Computed values

At the r²SCAN level, an In atom (neighbours O at 2.10, 2.12, 2.15, 2.18 and 2.23 Å; nearest metal In at 3.04 Å; 2.2 Å from the defect) at an O vacancy with one H 3.6 Å away (charge 0; as H on metal; the missing O was bonded to 4 In; the metals nearest to the vacant site are In at 2.0 Å, In at 2.2 Å, In at 2.4 Å, In at 2.5 Å and In at 3.5 Å) in a-In-Zn-O (cation ratio In:Zn = 5:1) (remark: a learned potential made the glass; it may ionize in a larger cell; this form is never the stable one in HSE06) shows a s contribution to the local spin moment in the PAW sphere of 0.026 electrons, an atomic p spin population (PAW sphere) of 0.026 electrons and a d-orbital spin population in the atom's PAW sphere of 0.009 electrons.

According to r²SCAN, a Ga atom (bonded to 5 O; 3.75 Å from the defect) at an O vacancy (charge 0; the missing O was bonded to 2 Ga and 1 Zn; nearest metals Zn at 1.3 Å, Ga at 1.5 Å, Ga at 2.9 Å, Ga at 3.2 Å and Ga at 3.3 Å) in amorphous phase of In-Ga-Zn-O with 1:4:1 cation stoichiometry (remark: such values missed their lab check; a learned potential made the glass) has a ⁷¹Ga quadrupole coupling constant (C_Q) of 11.1 MHz and a ηQ of 0.24.

At the r²SCAN level, an O atom (bonded to 2 In, 1 Ga and 1 Zn; 3.22 Å from the defect) at an O vacancy holding two H (charge 0; as two H on metals; the missing O was bonded to 3 In and 1 Zn; nearest metals In at 2.0 Å, Zn at 2.1 Å, In at 2.2 Å, In at 2.3 Å and Zn at 3.6 Å) in amorphous phase of In-Ga-Zn-O with 2:1:2 cation stoichiometry (remark: not checked against measurements; a learned potential made the glass; with the core hole its sign may differ) shows an initial-state O 1s core-level shift (CLS) from the mean O binding energy in the defect-free film of -0.34 eV and an initial-state oxygen 1s core-electron binding energy minus that of the same atom without the defect of 0.13 eV.

At the transition-state theory on RPBE//r2SCAN+rVV10 level, the etch step (*Ge)2(*GeH)Ge• + COF2(g) → (*Ge)2(*GeH)GeF + COF(g) (the dangling bond taking F from COF2) on Ge(100)-(2×1), with one H on each dimer atom (1.28 nm² cell) (remark: r2SCAN+rVV10 missed its lab check on barriers; semilocal DFT tends to lower or remove radicals' barriers) shows a log base 10 of the number of barrier crossings per second per open site from the gas at 25 °C and 1 Torr of -20.0, a log base 10 of the number of barrier crossings per second per open site from the gas at 250 °C and 1 Torr of -10.2 and a log base 10 of the number of barrier crossings per second per open site from the gas at 600 °C and 1 Torr of -4.8.